1. Y6W0.75Te0.25O12 (No. 148), random-alloy phase: r²SCAN mean nearest neighbour distances (W–O) 1.94 Å, mean nearest neighbour distances (Te–O) 1.95 Å
2. CdxAg1−xS (x = 0.875) (No. 186), random-alloy phase: r²SCAN+rVV10 mean nearest neighbour distances (Cd–S) 2.53 Å, mean nearest neighbour distances (Ag–S) 2.49 Å
3. Sc0.5Mg0.5Se (Fm-3m), random alloy: r²SCAN mean nearest neighbour distances (Sc–Se) 2.76 Å, mean nearest neighbour distances (Mg–Se) 2.72 Å
4. TixZr1−xS3 (x = 0.733) (No. 11), random-alloy phase: r²SCAN+rVV10 mean nearest neighbour distances (Ti–S) 2.53 Å, mean nearest neighbour distances (Zr–S) 2.62 Å